Calculated properties

compound, symmetry, method, result
Fe1 Mn2 Ni9, P4/mmm, DFT (r2SCAN), C11 280 GPa; C12 156 GPa; C13 157 GPa; C33 279 GPa; C44 149 GPa; C66 148 GPa
B4 Ca2 Ir5, Fmmm, DFT (r2SCAN), C44 100 GPa; C55 100 GPa; C66 91.9 GPa
Al3 Sc1 Ti2, Imma, DFT (r2SCAN), C44 105 GPa; C55 72.5 GPa; C66 107 GPa
Sb2 Se1 Sn1 Y4, P2/m, r2SCAN+rVV10, C46 18.4 GPa